DFT results

2×1-reconstructed Si(001), otherwise H-terminated, reaction Si2H6(g) → SiH3* + SiH3* (dissociative adsorption; SiH3 goes to the P atom and SiH3 to the Si atom) at the two atoms of one dimer (bare Si and bare P), 2.36 nm² cell | HSE06-D3(BJ)//r²SCAN+rVV10 (remark: not checked against measurements; its electronic state is in doubt) | energy of reaction, from isolated reactants to product -1.16 eV
appearance of O⁺ from gaseous OsO2 under electron impact (co-products: OsO + 2 e⁻) | CCSD(T)//ωB97X-D3(BJ) (remark: not checked against measurements; some of this molecule's thresholds have a large triples correction; a ground state's spin is unsure; lacks the spin-orbit correction) | thermodynamic threshold energy at 0 K 19.99 eV
the gas-phase reaction BMe2(hfac) → BMe2 + hfac, hfac: hexafluoroacetylacetonato | a collision-limit estimate on PBE0-D3(BJ) (remark: not checked against measurements) | log10 k_∞ (s⁻¹), upper bound, 200 °C -37.6 | log10 k_∞ (s⁻¹), upper bound, 300 °C -27.2 | log10 k_∞ (s⁻¹), upper bound, 400 °C -20.0
cubic HfN (hafnium nitride) (Fm-3m), Ti randomly substituted for Hf, 12.0 per 100 lattice sites, or 24% of the Hf sites | r²SCAN on PBEsol geometries | density of states at the Fermi level 0.33 states/(eV atom)